DFT results

the dissociation of adsorbed SiFCH3 into adsorbed SiCH3 and F on Mo(110) was studied in rev-vdW-DF2 (remark: this method missed its lab check), where its activation barrier relative to the adsorbed reactant equals 0.16 eV.
RhCl(CO)2* → Rh(CO)2* + Cl* on Rh(111) with 3.0 × 10¹⁴ Cl atoms/cm² present beforehand (slab area 1.01 × 10⁻¹⁴ cm² per cell) was studied in r²SCAN+rVV10//rev-vdW-DF2 (remark: the same calculation in rev-vdW-DF2 missed its lab check on clean surfaces' barriers; the slab's lower magnetic state isn't used), where its activation barrier relative to the adsorbed reactant equals 0.48 eV, its transition-state energy relative to the gas-phase reactant equals -3.48 eV and its change in apparent activation energy relative to the clean surface, both measured from the gas phase equals 0.41 eV.
Within optB88-vdW//rev-vdW-DF2, dissociation of adsorbed CH3CH into CH3C* and H* on Si-terminated C54 TiSi2(111) (remark: the same calculation in rev-vdW-DF2 missed its lab check) is found to have an activation barrier relative to the adsorbed reactant of 0.63 eV.
the dissociation of adsorbed SiHCl2 into adsorbed SiHCl and Cl on Ir(111) was studied in optB88-vdW//rev-vdW-DF2 (remark: the same calculation in rev-vdW-DF2 missed its lab check), where its activation barrier relative to the adsorbed reactant equals 0.37 eV.
the reaction Ru(C2H5)Cp(CO)2* → Ru(CH3CH)Cp(CO)2* + H* on Ru(0001) precovered with 10.1 O per nm² (slab area 1.59 × 10⁻¹⁴ cm² per cell) was studied in RPBE//rev-vdW-DF2 (remark: the barrier may be too high, as the path starts above the reactants' lowest state; the reactant is unbound in this method, so this means little), where its activation barrier relative to the adsorbed reactant equals 1.34 eV.
the conversion of the SiCl3OC(CH3)(CHC(CH3)(O)) adsorbate to acetylacetonate and SiCl3 adspecies at the Si-terminated (011) face of PtSi (Miller indices for a unit cell with b < a < c) (acac: acetylacetonate) was studied in optB88-vdW//rev-vdW-DF2 (remark: the same calculation in rev-vdW-DF2 missed its lab check; a lower, chelated state may have been missed; only an estimate, as no saddle converged), where its activation barrier relative to the adsorbed reactant equals 1.33 eV.
Within RPBE//rev-vdW-DF2, splitting of chemisorbed CH3NH into adsorbed CH2NH and a hydrogen adatom on Al-terminated Al3Ta(110) is found to have an activation barrier relative to the adsorbed reactant of 2.12 eV.
the dissociation of adsorbed CHCHO into adsorbed C2H2 and O on W(110) was studied in rev-vdW-DF2 (remark: this method missed its lab check), where its activation barrier relative to the adsorbed reactant equals 0.20 eV.
the decomposition of adsorbed Mo(CO)3 to adsorbed Mo(CO)2 and CO over the Mo/N-terminated (001) surface of β-Mo2N was studied in RPBE//rev-vdW-DF2 (remark: the saddle has no imaginary mode on a rigid slab), where its activation barrier relative to the adsorbed reactant equals 0.36 eV.
Within optB88-vdW//rev-vdW-DF2, the reaction (Cp)* → cyclo[CCHCHCHCH]* + H* on Al/Ni-terminated NiAl(110) (remark: the same calculation in rev-vdW-DF2 missed its lab check; the barrier may be too low, as DFT didn't follow the whole path) is found to have an activation barrier relative to the adsorbed reactant of 1.00 eV.
Within rev-vdW-DF2, the reaction SiC* → C* + Si* on Si-terminated tetragonal WSi2(112) (remark: this method missed its lab check; the surface itself rearranges) is found to have an activation barrier relative to the adsorbed reactant of 1.07 eV.
Within r²SCAN+rVV10//rev-vdW-DF2, the loss of one H atom from adsorbed Ti(NH2)Cl4 to the N/Ti-terminated TiN(100) surface, leaving Ti(NH)Cl4* and H* (remark: the same calculation in rev-vdW-DF2 missed its lab check) is found to have an activation barrier relative to the adsorbed reactant of 1.36 eV.